Computed values

[HSE06] UReB3 (space group P63/mmc), +2.4% uniaxial strain along [11-20], other dimensions held: energy relative to the unstrained cell = 11.70 meV/atom, uniaxial stress, positive in tension = 13.41 GPa
[MACE-MPA-0 (machine-learned potential)] W2Ta2C3 (space group C2/m): shear modulus (Hill average) = 126.0 GPa, Young's modulus (Hill average) = 331.1 GPa, Poisson's ratio (Hill average) = 0.314, longitudinal speed of sound in a polycrystal = 5.520 km/s, transverse speed of sound in a polycrystal = 2.874 km/s, elastic Debye temperature = 419.3 K
[r2SCAN] IrRu4Ag (space group P3m1), same cell size and shape as IrCo4Ag: mean distance to the nearest neighbour = 2.551 Å, mean distance from the Ru site to its 12 nearest neighbours = 2.594 Å
[r2SCAN] Cr3Fe (space group Cmcm), -2.4% biaxial strain in the (001) plane (remark: doubtful): spin polarisation near the Fermi level = 39.25 %, largest spin moment on one atom = 2.099 μB, energy relative to the unstrained cell = 130.8 meV/atom